{"compound": "cubic gallium(III) phosphide", "system": "S–Mg defect pair (S(P)–Mg(Ga)), charge 0, atom: Mg with 3 P at 2.45 Å and 1 S at 2.47 Å, part of the defect", "method": "HSE06 ΔSCF on r²SCAN geometries", "remark": "such values missed their lab check, which had only other elements; one k-point can split like atoms by about 0.3 eV; the frozen core may make Mg's shifts 10 to 20% too large", "core-level Mg 2p binding-energy shift (relative to Mg on Ga's site at charge -1) [eV]": 0.80}
{"compound": "B1 magnesia", "system": "B–B defect pair (B(Mg)–B(Mg)), charge +2, atom: Mg with 6 O at 2.00 to 2.19 Å and 1 B at 2.41 Å, 2.4 Å from the defect", "method": "HSE06 ΔSCF on r²SCAN geometries", "remark": "such values missed their lab check, which had only other elements; the frozen core may make Mg's shifts 10 to 20% too large", "core-level Mg 2p binding-energy shift (relative to the perfect crystal) [eV]": 0.93}
{"compound": "wurtzite aluminum nitride", "system": "Sc–Mg defect pair (Sc(Al)–Mg(Al)), charge -1, atom: Mg with 4 N at 2.01 to 2.04 Å, part of the defect", "method": "PBEsol ΔSCF on r²SCAN geometries", "remark": "such values missed their lab check, which had only other elements; the frozen core may make Mg's shifts 10 to 20% too large", "core-level Mg 2p binding-energy shift (relative to Mg on Al's site at charge -1) [eV]": 0.02}
{"compound": "rhombohedral lanthanum aluminum oxide", "system": "Mg–F defect pair (Mg(Al)–F(O)), charge 0, atom: Mg with 5 O at 1.95 to 1.99 Å and 1 F at 2.02 Å, part of the defect", "method": "r²SCAN ΔSCF", "remark": "such values missed their lab check, which had only other elements; the frozen core may make Mg's shifts 10 to 20% too large", "core-level Mg 2p binding-energy shift (relative to Mg on Al's site at charge -1) [eV]": 0.47, "initial-state part of the Mg 2p shift (relative to Mg on Al's site at charge -1) [eV]": 0.43, "final-state (screening) part of the Mg 2p shift (relative to Mg on Al's site at charge -1) [eV]": 0.04}
{"compound": "zinc-blende indium(III) phosphide", "space_group": "#216", "system": "O–Mg defect pair (O(P)–Mg(In)), charge 0, atom: Mg with 1 O at 2.09 Å and 3 P at 2.57 Å, part of the defect", "method": "PBEsol ΔSCF on r²SCAN geometries", "remark": "such values missed their lab check, which had only other elements; one k-point can split like atoms by about 0.3 eV; the frozen core may make Mg's shifts 10 to 20% too large", "core-level Mg 2p binding-energy shift (relative to Mg on In's site at charge -1) [eV]": 0.98}
{"compound": "4H-silicon carbide", "space_group": "#186", "system": "Mg–B defect pair (Mg(Si)–B(C)), 4H polytype, charge -1, on the C site with 4 Si at 1.89 Å and the Si site with 4 C at 1.89 to 1.90 Å, atom: Mg with 3 C at 2.05 to 2.06 Å and 1 B at 2.31 Å, part of the defect", "method": "PBEsol ΔSCF on r²SCAN geometries", "remark": "such values missed their lab check, which had only other elements; the frozen core may make Mg's shifts 10 to 20% too large", "core-level Mg 2p binding-energy shift (relative to Mg on Si's site at charge -2) [eV]": 1.07}
{"compound": "diamond (carbon)", "system": "Sn–Mg defect pair (Sn(C)–Mg(C)), charge 0, atom: Mg with 9 C at 1.84 to 2.07 Å and 1 Sn at 2.26 Å, part of the defect", "method": "PBEsol ΔSCF on r²SCAN geometries", "remark": "such values missed their lab check, which had only other elements; one k-point can split like atoms by about 0.3 eV; the frozen core may make Mg's shifts 10 to 20% too large", "core-level Mg 2p binding-energy shift (relative to Mg on C's site at charge -2) [eV]": 4.78}
{"compound": "HZO (HfZrO4)", "space_group": "#7", "system": "Sr–Mg defect pair (Sr(Hf)–Mg(Hf)), polar orthorhombic phase, Hf and Zr in alternate (001) planes, charge 0, atom: Mg with 7 O at 1.99 to 2.49 Å, part of the defect", "method": "PBEsol ΔSCF on r²SCAN geometries", "remark": "such values missed their lab check, which had only other elements; the frozen core may make Mg's shifts 10 to 20% too large", "core-level Mg 2p binding-energy shift (relative to Mg on Hf's site at charge -2) [eV]": 0.17}